First-principles data

Calculations on monoclinic Ni3IrTe8 (space group C2/m) with r2SCAN+rVV10 yield an interlayer d-spacing of the bulk of 5.31 Å and a closest interlayer contact distance of 3.45 Å. With DFT (r2SCAN), we obtain for the (110) facet of tetragonal Ag2CuGeS4 (space group I-4) (outermost layer half a plane of AgCu, subsurface S) a specific surface energy of 0.57 J m-2. With r2SCAN+rVV10, we obtain for the (001) facet of tetragonal MgGa2SnAs4 (space group I-42m) (outermost layer half a plane of Ga, subsurface 2 As) an outward relaxation of surface Ga atoms relative to the slab center of -1.21 Å. Calculations on a phosphorus self-interstitial in ZB indium monophosphide (at the defect's most favorable μ limit) with r2SCAN+rVV10 with HSE06 band edges yield a formation energy at the VBM for charge state +3 of 2.00 eV, a formation energy at the VBM for charge state +2 of 2.06 eV, a formation energy at the VBM for charge state +1 of 2.29 eV, a formation energy at the VBM for charge state 0 of 2.99 eV, a formation energy at the VBM for charge state -1 of 4.32 eV and a formation energy at the VBM for charge state -2 of 6.67 eV. Calculations on a germanium-for-aluminum substitution in sapphire (aluminum(III) oxide) with hybrid DFT (HSE06) (remark: further charges may be stable) yield a (+1/-1) thermodynamic transition level above the valence band edge of 5.56 eV, a (+1/-1) thermodynamic transition level below the conduction band edge of 2.53 eV, a (-1/-3) thermodynamic transition level above the valence band edge of 7.81 eV and a (-1/-3) thermodynamic transition level below the conduction band edge of 0.28 eV. With DD-RSH-CAM, we obtain for an antimony-for-germanium substitution in hexagonal Bi2Ge3O9 (space group P63/m) a (+1/-1) thermodynamic transition level above the valence band edge of 3.60 eV and a (+1/-1) thermodynamic transition level below the conduction band edge of 2.31 eV. With hybrid DFT (HSE06), we obtain for a nitrogen-for-oxygen substitution in A-lanthanum sesquioxide a net magnetic moment of the defect with charge 0 of 1 μ_B and a net magnetic moment of the defect with charge -1 of 0 μ_B. With DFT (r2SCAN), we obtain for the (001) facet of monoclinic Sr2Ca3Ag2 (space group C2/m) (outermost layer half a plane of Ca, subsurface Sr) a vacuum work function of 2.72 eV. With DFT (r2SCAN), we obtain for a neutral oxygen vacancy defect in orthorhombic Ba5Ta2O10 (space group Cmc21) (4a site (0, 0.07, 0.13), O-rich conditions) (remark: Another defect let the crystal relax to a form that is 3 meV per atom lower, so the crystal is unstable at 0 K) an energy of formation of 5.25 eV. Calculations on rhombohedral Ba2MgAu (space group R3m) with r2SCAN+rVV10 yield a monolayer strain on release from the crystal of 0.6 %, an interlayer d-spacing of the bulk of 8.38 Å and a closest interlayer contact distance of 4.73 Å. Calculations on the (101) facet of triclinic CoC8O4F4·4H2O (space group P-1) (outermost layer H (out of OH), subsurface O (out of OH) and H, from the bulk band edges) with hybrid DFT (HSE06) yield an EA of 2.47 eV. With hybrid DFT (HSE06), we obtain for an oxygen self-interstitial in orthorhombic Ba2SrO3 (space group Immm) (remark: further charges may be stable) a (0/-2) thermodynamic transition level above the valence band edge of 2.40 eV and a (0/-2) thermodynamic transition level below the conduction band edge of 1.14 eV. With hybrid DFT (HSE06), we obtain for the (011) surface of InGa3O6 (space group P-1) (ending in Ga over O, from the bulk band edges) a VBM depth below vacuum of 9.10 eV. Calculations on the (112) facet of orthorhombic TaMnP (space group Pnma) (outermost layer MnP2, subsurface Ta) with DFT (r2SCAN) yield an outward relaxation of surface P atoms relative to the slab center of 0.07 Å and an outward relaxation of surface Mn atoms relative to the slab center of -0.03 Å. With DFT (r2SCAN), we obtain for the (20-1) facet of monoclinic Sc2NiSi2 (space group C2/m) (outermost layer Sc, subsurface ScSi) an isotropic surface stress f (tensile positive) of 0.6 N/m. With DFT (r2SCAN), we obtain for the (10-10) facet of trigonal BaScPd2Ga2 (space group P-3m1) (outermost layer PdGa, subsurface BaSc) a vacuum work function of 3.77 eV.